Computed values

With GGA-PBEsol, we obtain for spinel CdIn2Se4 [Fd-3m] an E_f of -0.52 eV atom⁻¹.

With PET-MAD-S 1.6+D3(BJ) (machine-learned potential), we obtain for MgZnO₂ [P4̄m2] (-1.2% equibiaxial strain in (100)) (remark: without LO-TO splitting) a top zone-centre optical mode of 570 cm⁻¹.

With GGA-PBEsol, we obtain for Li₂SrSiO₄ [P3₁21] (pressurized to 15 GPa) an average volume per atom of 10.0 Å³ per atom.

Calculations on Al₂Sc₅N₇ [I4̄m2] with MACE-MPA-0 (machine-learned potential) yield an average volume per atom of 13.4 Å³ per atom.

Calculations on ZnNi₂O₄ spinel with WC yield a density of states N(E) averaged over approximately E_F ± 0.4 eV of 0.527 states/eV per atom, a spin polarisation near the Fermi level of 86.29 % and a largest on-site spin moment of 0.793 Bohr magnetons.

Calculations on wurtzite BAs [P63mc] with r²SCAN yield a calculated smallest direct gap of 2.464 eV. As measured, BAs (F-43m) has a smallest direct gap of 4.12 eV (298 K, ellipsometry).

Calculations on Li₂Ba₃V₄O₁₃ [I4/mmm] with PBE+U yield a cell length a of 3.924 Å and a length of lattice vector c of 33.49 Å.

With HSE, we obtain for a sheet of InGaTe₂ a valence band maximum below the vacuum level of 5.76 eV.